DFT results

Within LAK, MnGaGe (space group P4/nmm) (spins ferromagnetic) is found to have a near-Fermi-level density of states (DOS, window half-width ≈ 0.4 eV) of 0.413 states/eV per atom, a degree of spin polarisation around E$_{F}$ of -25.26 % and a maximum local spin moment of 3.447 Bohr magnetons. Measurements on MnGaGe (Cu2Sb type, P4/nmm) find an ordered moment of 1.66 μB (for Mn, M(I) site). NbV7B8 (space group C2) (+3% biaxial strain in the (001) plane) was studied in PET-MAD-S 1.6 (machine-learned potential), where its elastic strain energy equals 30.28 meV per atom and its average in-plane stress (σ$_{xx}$ + σ$_{yy}$)/2 (tensile > 0) equals 16.34 GPa. ordered Al$_{0.5}$In$_{0.5}$SiTe$_{3}$ (space group P312) was studied in rev-vdW-DF2, where its C$_{33}$ equals 29.64 GPa, its C$_{44}$ equals 8.43 GPa and its ν (Hill average) equals 0.256. Within DFT-r2SCAN, Rb2AgTlF6 (space group C2/m) (-1% uniaxial strain along [100]) is found to have a CBM effective mass of 0.54 m₀. Within r2SCAN+D3(BJ), C$_{16}$H$_{10}$ZnN$_{4}$O$_{2}$ (space group P$\bar{1}$) (at 2 GPa) (remark: without LO-TO splitting) is found to have a highest optical phonon frequency at Γ of 3228 1/cm. Within DFT-r2SCAN, Sn4GeSiC2 (space group Pm) (at 2 GPa) is found to have a d$_{max}$ from Sn to its first coordination shell of 2.838 Å and a change in cell volume of -3.348 %. ordered In$_{0.5}$Al$_{0.5}$As (space group P3m1) was studied in DFT-r2SCAN, where its CBM effective mass equals 0.08 m₀. CdMoF$_{6}$ (space group R$\bar{3}$) (-1.6% biaxial strain in the (0001) plane) was studied in WC, where its magnetic moment per atom equals 0.25 Bohr magnetons per atom. BaSr$_{3}$Pd (space group I4mm) was studied in OFR2, where its E$_{form}$ equals -0.27 eV/atom. HCdOF (space group Pmn2$_{1}$) was studied in DFT-HSE06, where its calculated electronic band gap equals 3.70 eV. Within PET-MAD-S 1.6 (machine-learned potential), SrLiSeF (space group P4/nmm) is found to have a lowest ω$_{opt}$(Γ) (< 0 if imaginary) of 82.95 1/cm. Al$_{4}$SiO$_{8}$ (space group C2/m) (-3.6% biaxial strain in the (001) plane) was studied in DFT-HSE06 (remark: doubtful: two programs disagree under PBEsol), where its elastic strain energy equals 32.48 meV per atom. Au3NbS2Se2 (space group Cmm2) was studied in DFT-r2SCAN (remark: without LO-TO splitting), where its highest optical phonon frequency at Γ equals 370 1/cm. ordered Sr$_{0.5}$Ca$_{0.5}$O (space group R$\bar{3}$m) (+2% biaxial strain in the (0001) plane, other dimensions held) was studied in DFT-r2SCAN, where its calculated electronic band gap equals 3.85 eV. Within DFT-PBEsol, Co$_{3}$RuNi$_{4}$Si$_{4}$ (space group Pm) is found to have a degree of spin polarisation around E$_{F}$ of -7.69 % and a maximum local spin moment of 0.286 Bohr magnetons. Hf5Mn4Co (space group P4/mmm) (on the lattice of Hf5Ru4Co) was studied in DFT-PBEsol, where its magnetic moment per atom equals 0.22 Bohr magnetons per atom. ordered Zr$_{0.5}$Ti$_{0.5}$O$_{2}$ (space group P2/c) (-3% biaxial strain in the (010) plane) was studied in DFT-r2SCAN, where its atomic volume equals 10.4 A^3/atom. Ti$_{4}$PdCu (space group P4/mmm) (on the lattice of Zr4PdCu) was studied in DFT-PBEsol, where its near-Fermi-level density of states (DOS, window half-width ≈ 0.2 eV) equals 0.841 states/eV per atom, its VRH shear modulus G equals 32.20 GPa, its E$_{Hill}$ equals 77.55 GPa, its C$_{11}$ equals 92.04 GPa, its C$_{12}$ equals 10.20 GPa and its C$_{13}$ equals 33.60 GPa. Within DFT-r2SCAN, CaZrO$_{3}$ (space group R$\bar{3}$c) is found to have a calculated electronic band gap of 4.44 eV. Hf$_{2}$Ga$_{3}$ (space group P$\bar{1}$) was studied in PET-MAD-S 1.6 (machine-learned potential), where its E$_{form}$ equals -0.33 eV/atom. Ta$_{5}$NbMo$_{6}$ (space group Immm) (-4.5% biaxial strain in the (100) plane, other dimensions held) was studied in MACE-MPA-0 (machine-learned potential), where its elastic strain energy equals 146.0 meV per atom and its average in-plane stress (σ$_{xx}$ + σ$_{yy}$)/2 (tensile > 0) equals -34.73 GPa. ordered Ru$_{3}$Al$_{2}$Si$_{0.5}$Ge$_{0.5}$ (space group C2/m) (-1% uniaxial strain along [100]) was studied in DFT-PBEsol, where its near-Fermi-level density of states (DOS, window half-width ≈ 0.4 eV) equals 0.559 states/eV per atom, its elastic strain energy equals 1.364 meV per atom and its uniaxial stress (+ tensile, − compressive) equals -3.309 GPa. Within DFT-r2SCAN, Sn$_{3}$Be$_{2}$Se$_{3}$Te$_{2}$ (space group R3m) (at 4 GPa) is found to have a theoretical density of 6.159 g/cm3, an average distance from each atom to its closest neighbor of 2.608 Å and a ⟨d$_{NN}$⟩ (Sn site, 6-fold coordination) of 3.024 Å. Within MACE-MPA-0 (machine-learned potential), Ru$_{2}$Ta$_{2}$C$_{3}$ (space group C2/m) is found to have an E$_{form}$ of -0.16 eV/atom. Within DFT-HSE06, SnTiSe$_{4}$ (space group P$\bar{4}$2c) (at 1.5 GPa) (remark: doubtful) is found to have a calculated direct gap E$_{g}$,dir of 1.008 eV. Within DFT-HSE06, Ta$_{3}$C$_{2}$ (space group Cmcm) is found to have an atomic volume of 12.4 A^3/atom. Within SevenNet-l3i5 (machine-learned potential), CuNi (space group Pmma) (on the lattice of CuPt) is found to have a VRH shear modulus G of 30.10 GPa, an E$_{Hill}$ of 76.43 GPa, a ν (Hill average) of 0.269, a polycrystalline longitudinal sound velocity of 3.604 km s⁻¹, a S-wave velocity of the polycrystalline material of 2.025 km s⁻¹ and an elastic Debye temperature θ$_{D}$ of 279.5 K. As measured, Cu0.5Ni0.5 (alloy, Fm-3m) has a Young's modulus of 200 GPa (film, homogeneous annealed foil, (111) texture, in-plane, microtensile test). Within DFT-r2SCAN, MnCo$_{2}$Fe$_{9}$ (space group P4/mmm) (remark: doubtful: it relaxed to a cell whose proportions differ from the given one's by over 8%) is found to have a magnetic moment per atom of 2.69 Bohr magnetons per atom. Hf$_{2}$NbSe$_{6}$ (space group C2/m) was studied in HSE06+D3(BJ) (remark: doubtful: it includes the strain energy of another functional's geometry), where its E$_{form}$ equals -1.27 eV/atom. Ta$_{3}$HfO$_{8}$ (space group P2/c) was studied in DFT-r2SCAN, where its total-energy difference E − E(ordered I4/mmm) equals -14.91 meV per atom. Within vdW-DF-cx, PdGa$_{5}$ (space group I4/mcm) (+4.5% shear strain between [110] and [001]) is found to have a near-Fermi-level density of states (DOS, window half-width ≈ 0.4 eV) of 0.270 states/eV per atom. O (space group P4$_{1}$2$_{1}$2) was studied in MACE-MPA-0+D3(BJ) (machine-learned potential), where its VRH shear modulus G equals 1.71 GPa, its E$_{Hill}$ equals 4.70 GPa and its ν (Hill average) equals 0.376.